First-principles data

The reaction BH3(g) → BH2* + H* (dissociative adsorption) at facing atoms of two dimer rows (bare Si and bare Si) on bare Si(001)-2×1 surface (slab model with a 2.36 nm² lateral cell) was studied in r²SCAN+rVV10, where its B-Si distance at the transition state (a bond that the reaction forms) equals 2.10 Å, its H-Si distance at the transition state (a bond that the reaction forms) equals 1.68 Å, its B-H distance at the transition state (a bond that the reaction breaks) equals 1.66 Å and its lower bound on the transition state's imaginary frequency equals 359 cm-1.